First-principles data

1. Na2MnGeSe4 (I-4): r2SCAN+rVV10 heat of formation -0.87 eV/atom
2. V4InAl (P4/mmm, #123): DFT (r2SCAN) wavelength of the dip in reflectivity 690 nm, reflectivity at the dip 50 %
3. Sc2Cr2C3 (C2/m, #12): DFT (r2SCAN) inverse volume compressibility 170 GPa
4. GaTeI7 (Pc, #7): r2SCAN+rVV10 energy spacing of the two uppermost valence bands 0.00 eV
5. Li3CuH4 (Pmn21, #31): r2SCAN shifted to the HSE06 gap n(0) 2.03, ε_inf 4.12, refractive index at a wavelength of 589 nm 2.13, long-wavelength birefringence 0.049, birefringence at 589 nm 0.060, Abbe coefficient 13
6. K2LiEuCl6 (Fm-3m, #225): hybrid DFT (HSE06) calculated E_g 2.41 eV
7. ZrIr5Al4 (P4/mmm, #123): DFT (r2SCAN) L* value 74, a* value 1, color parameter b* 5, C*_ab 5
8. HoRh2Ge2 (I4/mmm, #139): DFT (r2SCAN) unscreened free-carrier plasma energy ħω_p 4.18 eV, lowest bare plasma energy over all polarisations 3.48 eV, lowest plasmon energy 15.39 eV, plasmonic figure of merit −ε′/ε″ at 633 nm 0.04, solar-weighted absorptance of an optically thick sample 44 %, T_lum (film thickness 10 nm) 30 %